Calculated properties

1. tetragonal MnCoPd$_{2}$Ni$_{8}$ (space group #107): MACE-MPA-0 (machine-learned potential) E$_{f}$ 0.01 eV per atom
2. Li4Pb2S5O (space group Cm): DFT (PBEsol) E$_{f}$ -0.80 eV per atom
3. monoclinic Ti$_{2}$HgBr$_{4}$ (space group #12): DFT (LDA) (remark: doubtful: it includes the strain energy of another functional's geometry) E$_{f}$ -1.23 eV per atom
4. cubic perovskite SrNiO$_{3}$: RPA@r2SCAN E$_{f}$ -1.64 eV per atom
5. tetragonal Ca$_{2}$MgNi$_{4}$Ga$_{3}$ (space group #115): DFT (PBEsol) E$_{f}$ -0.37 eV per atom
6. HfS2 (space group Fd-3m): PET-MAD-S 1.6 (machine-learned potential) (remark: doubtful: it includes the strain energy of another functional's geometry) E$_{f}$ -1.83 eV per atom
7. monoclinic LaYRe$_{2}$CSi$_{2}$ (space group #8): DFT (r2SCAN) E$_{f}$ -0.66 eV per atom
8. trigonal BaRhO$_{6}$Br (space group #149): MACE-MPA-0+D3(BJ) (machine-learned potential) E$_{f}$ -1.03 eV per atom